the study of adsorption in BEEF-vdW (on RPBE's structures) run on C54 TiGe2 (311) surface (Fddd), slab: large finished: spread of the adsorption energy of H over BEEF-vdW's ensemble = 0.05 eV, spread of the adsorption energy of N over BEEF-vdW's ensemble = 0.23 eV, spread of the adsorption energy of H less that of N over BEEF-vdW's ensemble = 0.23 eV
the study of adsorption in BEEF-vdW (on RPBE's structures) run on Pd2ZnSi (P21), (10-2) surface, slab: large finished: spread of the adsorption energy of H over BEEF-vdW's ensemble = 0.10 eV, spread of the adsorption energy of CO over BEEF-vdW's ensemble = 0.12 eV, spread of the adsorption energy of H less that of CO over BEEF-vdW's ensemble = 0.07 eV
the study of adsorption in BEEF-vdW (on RPBE's structures) run on fluorite-type Al2Pt (111) surface (Fm-3m) finished: spread of the adsorption energy of H over BEEF-vdW's ensemble = 0.10 eV, spread of the adsorption energy of CO over BEEF-vdW's ensemble = 0.29 eV, spread of the adsorption energy of H less that of CO over BEEF-vdW's ensemble = 0.22 eV
the study of adsorption in BEEF-vdW (on RPBE's structures) run on GaPd2Mg (114) surface (I4/mmm), slab: large finished: spread of the adsorption energy of H over BEEF-vdW's ensemble = 0.09 eV, spread of the adsorption energy of CO over BEEF-vdW's ensemble = 0.13 eV, spread of the adsorption energy of H less that of CO over BEEF-vdW's ensemble = 0.07 eV
the study of adsorption in BEEF-vdW (on RPBE's structures) run on Hf9In4N6 (0001) surface (P-3m1), slab: large finished: spread of the adsorption energy of H over BEEF-vdW's ensemble = 0.12 eV
the study of adsorption in BEEF-vdW (on RPBE's structures) run on Pd5GaAs (P4/mmm), (112) surface, slab: large finished: spread of the adsorption energy of H over BEEF-vdW's ensemble = 0.12 eV, spread of the adsorption energy of O over BEEF-vdW's ensemble = 0.24 eV, spread of the adsorption energy of H less that of O over BEEF-vdW's ensemble = 0.21 eV
the study of adsorption in BEEF-vdW (on RPBE's structures) run on Sn4PtIr3 (100) surface (P2_1/c), slab: large finished: spread of the adsorption energy of H over BEEF-vdW's ensemble = 0.09 eV, spread of the adsorption energy of S over BEEF-vdW's ensemble = 0.10 eV, spread of the adsorption energy of H less that of S over BEEF-vdW's ensemble = 0.05 eV
the study of adsorption in BEEF-vdW (on RPBE's structures) run on ReCo3Ag4Te16 (01-1) surface (P-1), slab: large finished: spread of the adsorption energy of H over BEEF-vdW's ensemble = 0.10 eV, spread of the adsorption energy of Cl over BEEF-vdW's ensemble = 0.15 eV, spread of the adsorption energy of H less that of Cl over BEEF-vdW's ensemble = 0.12 eV
the study of adsorption in BEEF-vdW (on RPBE's structures) run on Pd5YAs (001) surface (P4/mmm), slab: large finished: spread of the adsorption energy of H over BEEF-vdW's ensemble = 0.10 eV, spread of the adsorption energy of O over BEEF-vdW's ensemble = 0.13 eV, spread of the adsorption energy of H less that of O over BEEF-vdW's ensemble = 0.16 eV
the study of adsorption in BEEF-vdW (on RPBE's structures) run on ordered Hf2.5Zr0.5S4 (100) surface (Cm), slab: large finished: spread of the adsorption energy of H over BEEF-vdW's ensemble = 0.13 eV
the study of adsorption in BEEF-vdW (on RPBE's structures) run on Np4CN3 (100) surface (Pm-3m), slab: large finished: spread of the adsorption energy of H over BEEF-vdW's ensemble = 0.22 eV, spread of the adsorption energy of N over BEEF-vdW's ensemble = 0.16 eV, spread of the adsorption energy of H less that of N over BEEF-vdW's ensemble = 0.16 eV
the study of adsorption in BEEF-vdW (on RPBE's structures) run on WAs2 (20-1) surface (C2/m), slab: large finished: spread of the adsorption energy of H over BEEF-vdW's ensemble = 0.05 eV, spread of the adsorption energy of CO over BEEF-vdW's ensemble = 0.15 eV, spread of the adsorption energy of H less that of CO over BEEF-vdW's ensemble = 0.13 eV
the study of adsorption in BEEF-vdW (on RPBE's structures) run on Pt8PTe7 (0001) surface (R3m) finished: spread of the adsorption energy of H over BEEF-vdW's ensemble = 0.15 eV, spread of the adsorption energy of CO over BEEF-vdW's ensemble = 0.06 eV, spread of the adsorption energy of H less that of CO over BEEF-vdW's ensemble = 0.14 eV
the study of adsorption in BEEF-vdW (on RPBE's structures) run on Cs3Ir6Ge5Si (Imm2), (001) surface, slab: large finished: spread of the adsorption energy of H over BEEF-vdW's ensemble = 0.09 eV, spread of the adsorption energy of CO over BEEF-vdW's ensemble = 0.25 eV, spread of the adsorption energy of H less that of CO over BEEF-vdW's ensemble = 0.22 eV
the study of adsorption in BEEF-vdW (on RPBE's structures) run on NbMoC (P4/nmm), (001) surface, slab: large finished: spread of the adsorption energy of H over BEEF-vdW's ensemble = 0.12 eV, spread of the adsorption energy of S over BEEF-vdW's ensemble = 0.12 eV, spread of the adsorption energy of H less that of S over BEEF-vdW's ensemble = 0.16 eV
the study of adsorption in BEEF-vdW (on RPBE's structures) run on ZnZrAs2 (001) surface (Pmmn), slab: large finished: spread of the adsorption energy of H over BEEF-vdW's ensemble = 0.07 eV, spread of the adsorption energy of OH over BEEF-vdW's ensemble = 0.28 eV, spread of the adsorption energy of H less that of OH over BEEF-vdW's ensemble = 0.29 eV